## HfO2 [Pca21], Si on Hf's site next to a vacancy of O, charge -3, spin 1/2, on the O site with 3 Hf at a mean 2.10 Å, about C1 symmetry
DD-PBE0 on HSE06 geometries results
remark: the electron may be partly the host's own
total hafnium spin population: 0.48 electrons
total oxygen spin population: 0.26 electrons
total silicon spin population: 0.27 electrons

## beta-Si$_3$N$_4$ [P6$_3$/m, #176], defect pair of a hafnium substitutional on silicon and a nitrogen vacancy, net charge 0, electron spin 1/2, host N site with 3 bonds to Si averaging 1.73 Å, symmetry close to Cs
DD-PBE0 on HSE06 geometries results
total hafnium spin population: 0.27 electrons
total nitrogen spin population: 0.28 electrons
total silicon spin population: 0.45 electrons

## zircon-type HfSiO$_4$, titanium substitutional on hafnium, q = +1, S = 1/2, approximately C1 symmetry
HSE06 hybrid DFT results
total hafnium spin population: -0.01 electrons
total oxygen spin population: 1.03 electrons
total silicon spin population: -0.01 electrons
total titanium spin population: -0.01 electrons

## HfZrO4 [Pc], Y on Hf's site next to Y on Zr's site, polar orthorhombic phase, Hf and Zr in alternate (001) planes, charge -1, spin 1/2, about C1 symmetry
r²SCAN on HSE06 geometries results
remark: this charge is never the stable one
total hafnium spin population: -0.03 electrons
total oxygen spin population: 1.04 electrons
total yttrium spin population: 0.00 electrons
total zirconium spin population: -0.01 electrons